Simulation summary

DFT (r2SCAN) run on Ge5C in I-4m2, neutral H in an interstitial position (H_i), Ge-rich limit, 30-atom supercell (remark: doubtful: it includes the strain energy of another functional's geometry) finished: defect formation enthalpy ΔH_f = -0.23 eV